Calculated properties

| compound | space group | theory | remark | result |
|---|---|---|---|---|
| AgCaZn | #62 | DFT-r2SCAN | - | spectral reflectance R(λ) at 450 nm 72 %; spectral reflectance R(λ) at 550 nm 72 %; spectral reflectance R(λ) at 633 nm 70 %; spectral reflectance R(λ) at 650 nm 69 % |
| V3Ni4Ga2 | P-3m1 | DFT-r2SCAN | - | zz component of the Ga electric-field-gradient tensor in its principal axis system -2.04 ×10²¹ V/m²; gallium electric field gradient (EFG) asymmetry parameter 0.00; magnitude of C$_{Q}$(Ga) 8.45 MHz; highest NQR transition frequency for Ga 4.23 MHz |
| CaIn$_{4}$S$_{8}$Sn | #160 | r2SCAN+rVV10 | metallic, and in good metals electrons carry most of the heat | Pugh's ratio B/G 6.48; longitudinal sound velocity v$_{L}$ 4.27 km s⁻¹; shear-wave speed c$_{s}$ 1.53 km s⁻¹; mean sound speed 1.73 km s⁻¹; θ$_{Debye}$ 177 K; minimum phonon thermal conductivity 0.48 W m-1 K-1 |
| La2Pd3AgSb4 | P-4m2 | DFT-r2SCAN | - | E$_{f}$ -0.85 eV per atom |
| weberite-type O$_{7}$TaY$_{3}$ | #20 | r2SCAN shifted to the HSE06 gap | - | n$_{∞}$ 1.98; optical dielectric constant 3.93; optical constant n at 589 nm 2.02; static electronic birefringence 0.048; 589 nm birefringence 0.053; Abbe value 41 |
| spinel MnO$_{4}$Rh$_{2}$ | - | r2SCAN+U | - | elastic stiffness C11 242 GPa; elastic stiffness C12 163 GPa; elastic stiffness C44 59.8 GPa |
| BaLiSbSe$_{3}$ | #55 | DFT-HSE06 | - | calculated bandgap 2.21 eV |
| Hf$_{2}$InTi | #123 | DFT-r2SCAN | - | real part of the dielectric function at 633 nm 4.0; imaginary permittivity ε″ at 633 nm 20 |
| Cu$_{2}$LaZn$_{2}$ | #139 | DFT-r2SCAN | - | lightness (L*) 82; a* coordinate in CIELAB color space 4; colour coordinate b* 3; chroma in the CIE L*a*b* colour space 5 |
| Cr$_{2}$O$_{7}$Sc$_{2}$ | #12 | r2SCAN+U | - | Cr–O nearest-neighbor distance 1.76 Å; Sc–O nearest-neighbor distance 2.04 Å |
| BaGa$_{2}$In$_{6}$ | #123 | DFT-r2SCAN | - | wavelength of the dip in R(λ) 450 nm; reflectance at the local minimum of the reflection spectrum 73 % |
| Cu$_{4}$Sn$_{4}$Y$_{3}$ | #71 | DFT-r2SCAN | - | Sn 5p PDOS per atom integrated over occupied states 3.3; tin 5p band centre (filled states only, Fermi level at zero) -2.76 eV |